Formula	Space group	Case	Functional	Result
Y₃Au₃Bi₄	I-43d	Mössbauer signal from 197Au nuclei	r2SCAN+rVV10	quadrupole splitting ΔEQ of Au 0.09 mm/s; Au-site Vzz 0.85 ×10²¹ V/m²; EFG asymmetry parameter η at the Au site 0.00
Fe₅Pt₄Au	P4/mmm	Mössbauer signal from 197Au nuclei	r2SCAN meta-GGA	quadrupole splitting ΔEQ of Au 0.10 mm/s; Au-site Vzz 0.91 ×10²¹ V/m²; EFG asymmetry parameter η at the Au site 0.00
SrIrAl₉	P6₃/mmc	Mössbauer signal from 193Ir nuclei	r2SCAN meta-GGA	quadrupole splitting ΔEQ of Ir -0.72 mm/s; Ir-site Vzz -4.70 ×10²¹ V/m²; EFG asymmetry parameter η at the Ir site 0.00
La₅Cu₄AuAl₁₅	I4mm	Mössbauer signal from 197Au nuclei	r2SCAN meta-GGA	quadrupole splitting ΔEQ of Au 0.06 mm/s
La₂Ni₃AuGe₄	P-4m2	Mössbauer signal from 197Au nuclei	r2SCAN meta-GGA	quadrupole splitting ΔEQ of Au -0.46 mm/s; Au-site Vzz -4.37 ×10²¹ V/m²; EFG asymmetry parameter η at the Au site 0.00
Sr₂AuIn₂	Amm2	Mössbauer signal from 197Au nuclei	r2SCAN meta-GGA	quadrupole splitting ΔEQ of Au 4.01 mm/s; Au-site Vzz 37.6 ×10²¹ V/m²; EFG asymmetry parameter η at the Au site 0.21
PbLuAuS3	Cmcm	197Au Mössbauer spectrum	r2SCAN meta-GGA	quadrupole splitting ΔEQ of Au -5.22 mm/s; Au-site Vzz -49.2 ×10²¹ V/m²; EFG asymmetry parameter η at the Au site 0.02
SrPtIrO6	P312	193Ir Mössbauer spectrum	r2SCAN meta-GGA	quadrupole splitting ΔEQ of Ir 1.84 mm/s; Ir-site Vzz 11.9 ×10²¹ V/m²; EFG asymmetry parameter η at the Ir site 0.00
LaIr₂B₂C	I4/mmm	Mössbauer signal from 193Ir nuclei	r2SCAN meta-GGA	quadrupole splitting ΔEQ of Ir 5.61 mm/s; Ir-site Vzz 36.4 ×10²¹ V/m²; EFG asymmetry parameter η at the Ir site 0.00
La2Ag3AuZn4	P-4m2	197Au Mössbauer spectrum	r2SCAN meta-GGA	quadrupole splitting ΔEQ of Au 0.92 mm/s; Au-site Vzz 8.65 ×10²¹ V/m²; EFG asymmetry parameter η at the Au site 0.00
LaCuAuGa2	Imm2	197Au Mössbauer spectrum	r2SCAN meta-GGA	quadrupole splitting ΔEQ of Au 0.28 mm/s; Au-site Vzz 2.58 ×10²¹ V/m²; EFG asymmetry parameter η at the Au site 0.41
Zr₅Ir₂Bi₂	Cmce	Mössbauer signal from 193Ir nuclei	r2SCAN meta-GGA	quadrupole splitting ΔEQ of Ir -2.38 mm/s; Ir-site Vzz -14.3 ×10²¹ V/m²; EFG asymmetry parameter η at the Ir site 0.70
Nd₃Au₃Sb₄	I-43d	Mössbauer signal from 197Au nuclei	r2SCAN+rVV10	quadrupole splitting ΔEQ of Au -0.07 mm/s; Au-site Vzz -0.62 ×10²¹ V/m²; EFG asymmetry parameter η at the Au site 0.00
La3Mg3IrAu2	P-62m	197Au Mössbauer spectrum	r2SCAN meta-GGA	quadrupole splitting ΔEQ of Au 2.34 mm/s; Au-site Vzz 22.1 ×10²¹ V/m²; EFG asymmetry parameter η at the Au site 0.00
KAuS₅	Ibam	Mössbauer signal from 197Au nuclei	r2SCAN meta-GGA	quadrupole splitting ΔEQ of Au -5.21 mm/s; Au-site Vzz -48.9 ×10²¹ V/m²; EFG asymmetry parameter η at the Au site 0.14
Ca2NiIr	R3m	193Ir Mössbauer spectrum	r2SCAN+rVV10	quadrupole splitting ΔEQ of Ir 1.39 mm/s; Ir-site Vzz 8.98 ×10²¹ V/m²; EFG asymmetry parameter η at the Ir site 0.00